{"formula": "InCu₂Gd₂", "sg": "P4/mbm, no. 127", "xc": "DFT-r2SCAN", "d ln M/d ln V": 0.04, "bulk modulus [GPa]": 74.6}
{"formula": "AlMn₂Si", "sg": "I4/mmm, no. 139", "xc": "DFT-r2SCAN", "d ln M/d ln V": 1.13, "bulk modulus [GPa]": 118}